| formula | case | theory | remark | result |
|---|---|---|---|---|
| bare W(110) slab | reaction MoCl5 → MoCl4* + Cl* at a full inhibitor layer of imidazole (bound by imidazole → C3H3N2* + ½ H2; 6.1 per nm²), A = 1.48 nm², P = 10 Pa | transition-state theory on rev-vdW-DF2//r²SCAN+rVV10 | not checked against measurements; each molecule is taken to wait as the bound ion; the adsorbed precursor is ionized, so this holds only at about one per cell; the inhibitors move aside, over an unknown barrier; with estimated vibrations | log10 of the rate constant from the adsorbed state in s⁻¹ at 400 °C -0.9 |
| bare a-HfO2 | reaction Ru(tmm)(CO)3 → Ru(tmm)(CO)2* + CO (Ru(tmm)(CO)3 = tricarbonyl(trimethylenemethane)ruthenium), surface cell area 1.19 nm² | optB88-vdW//r²SCAN+rVV10 | r2SCAN+rVV10 missed its lab check on barriers; one patch of a glass that a learned potential made; the adsorbed molecule has a nearly broken bond | transition-state energy relative to the adsorbed state 1.24 eV |
| amorphous SiO2 surface with an OH density of 4.1 nm⁻² | reaction O-[C3H9Si]* + Si(OH)(OtBu)3 → O-Si(OtBu)3* + [C3H9Si]OH (Si(OH)(OtBu)3 = tris(tert-butoxy)(hydroxy)silane) at a full inhibitor layer of (dimethylamino)trimethylsilane (bound by SiMe3(NMe2) + H* → SiC3H9* + C2H7N; 2.8 per nm²), A = 1.45 nm², P = 10 Pa | transition-state theory on HSE06-D3(BJ)//r²SCAN+rVV10 | not checked against measurements; from a constrained structure, not a true saddle; one patch of a glass that a learned potential made; the final products' energy is unknown; the slab has a lower form; with estimated vibrations | base-10 logarithm of the per-site net rate in s⁻¹ at 150 °C, assuming no competing reactions -40.5; base-10 logarithm of the per-site net rate in s⁻¹ at 250 °C, assuming no competing reactions -33.4; base-10 logarithm of the per-site net rate in s⁻¹ at 350 °C, assuming no competing reactions -28.5 |
| bare TiN(100) | reaction [C2H6N]* + Ru(cymene)(chd) → [C2H6N]Ru(cymene)* + chd (Ru(cymene)(chd) = (1,3-cyclohexadiene)(p-cymene)ruthenium) at a full inhibitor layer of bis(dimethylamino)dimethylsilane (bound by SiMe2(NMe2)2 → SiC4H12N* + C2H6N*; 1.1 per nm²), 1.78 nm² cell, gas at 10 Pa | transition-state theory on optB88-vdW//r²SCAN+rVV10 | not checked against measurements; from a constrained structure, not a true saddle; with estimated vibrations | log10 of the rate constant from the adsorbed state in s⁻¹ at 250 °C -13.9 |
| bare Ru(0001) slab | reaction TaCl5 → TaCl4* + Cl* at a full inhibitor layer of butanethiol (bound by BuSH → C4H9S* + ½ H2; 5.7 per nm²), surface cell area 1.57 nm² | rev-vdW-DF2//r²SCAN+rVV10 | not checked against measurements; an unconfirmed saddle; the inhibitors move aside, over an unknown barrier | energy of the transition state with respect to the separated reactants 1.26 eV; transition-state energy relative to the adsorbed state 1.85 eV; ΔE_TS, inhibited minus uninhibited surface, each at its best site 4.61 eV |
| bare Mo(110) | reaction [C4H9S]* + ZnEt2 → Et* + [C4H9S]ZnEt* (ZnEt2 = diethylzinc) at a full inhibitor layer of butanethiol (bound by BuSH → C4H9S* + ½ H2; 5.9 per nm²), less one molecule per cell,, 1.54 nm² cell | optB88-vdW//r²SCAN+rVV10 | not checked against measurements | ΔE_r for forming the adsorbed products from the non-interacting reactants -0.31 eV |
| bare Cu(111) slab | reaction [C4H10O3P]* + Ru(tmm)(CO)3 → [C4H10O3P]Ru(tmm)(CO)2* + CO (Ru(tmm)(CO)3 = tricarbonyl(trimethylenemethane)ruthenium) at a full inhibitor layer of butylphosphonic acid (bound by BuPO3H2 → PC4H10O3* + ½ H2; 5.4 per nm²), A = 1.48 nm², P = 10 Pa | transition-state theory on rev-vdW-DF2//r²SCAN+rVV10 | not checked against measurements; from a constrained structure, not a true saddle; the final products' energy is unknown; with estimated vibrations | base-10 logarithm of the per-site net rate in s⁻¹ at 150 °C, assuming no competing reactions -65.6; base-10 logarithm of the per-site net rate in s⁻¹ at 250 °C, assuming no competing reactions -53.3; base-10 logarithm of the per-site net rate in s⁻¹ at 350 °C, assuming no competing reactions -44.9 |
| amorphous Al2O3 with 7.2 OH per nm² | reaction C8H17S* + H2 → OctSH + H* at a full inhibitor layer of 1-octanethiol (bound by OctSH + OH* → C8H17S* + H2O; 4.5 per nm²), 1.11 nm² cell, gas at 10 Pa | transition-state theory on HSE06-D3(BJ)//r²SCAN+rVV10 | r2SCAN+rVV10 missed its lab check on layers' densities and losses; one patch of a glass that a learned potential made; the slab has a lower form | Arrhenius E_a of the reaction from the adsorbed state at 250 °C 1.43 eV; log10 of the rate constant from the adsorbed state in s⁻¹ at 250 °C -2.2; log10(k_−1/s⁻¹) for the reverse step at 250 °C 6.1; Arrhenius-form activation energy for release of the gaseous product from the surface at 250 °C 0.85 eV; log10(k_des/s⁻¹) of the gaseous product at 250 °C 11.1; log10 γ (γ = reaction probability per collision) at 250 °C -16.6 |